GaZnCr4C2 [P-6m2], double counting: fixed, kelvin: 600 by r2SCAN+DMFT at 600 K with a fixed double counting, paramagnetic → paramagnetic DMFT band gap 0.0 eV
AlB2-type HfB2 by DFT (r2SCAN) → hyperbolic window width ΔE 0.00 eV, CIELAB chroma 2, lightness index L* 77, redness (a*) 1, CIE b* 0.5, lowest of the three principal plasma energies 4.67 eV
In2Mo3O12 [Pbcn] by hybrid DFT (HSE06) (remark: without LO-TO splitting) → highest optical phonon frequency at Γ 1036 cm^-1
Bi5O7I [Ibca] by DFT (r2SCAN) → formation energy from the elements -1.27 eV per atom
Ca2InRuO6 [C2/m], (110) surface by DFT (r2SCAN) → surface energy σ 1.50 J m-2
MgZn3Te4 [I-42m] by AMSET without the carriers' screening of phonons (r2SCAN's bands fitted to HSE06's, with spin-orbit coupling) → hole mobility at 600 K (AMSET) 27 cm²/(V s), peak thermoelectric power factor (PF) for holes calculated with AMSET at 600 K 12.9 μW/(cm K²), p-type Seebeck coefficient S (10¹⁹ cm⁻³, 600 K, AMSET) 380 μV/K, ZT_max (p-type, T = 600 K, κph assumed) 0.53, second-best-axis μp at 600 K computed with AMSET 26 cm²/(V s), inverse hole lifetime due to polar phonons in the impurity-free crystal at 600 K 103.4 per ps
Mg2BaSe3 [Cmcm] by r2SCAN+rVV10 → min. optical phonon freq. (Γ point) 49 cm^-1, ω_max(Γ) with LO–TO splitting 364 cm^-1
ZrGeO4 [I41/a] by DFT (r2SCAN) → calculated Kane energy parameter of the lowest vertical band-to-band transition 0.01 eV